{"formula": "LaBiV2O8", "sg": "I-4m2, #119", "xc": "r2SCAN", "nearest neighbours (V–O) [Å]": 1.71, "nearest neighbours (Bi–O) [Å]": 2.42, "nearest neighbours (La–O) [Å]": 2.44}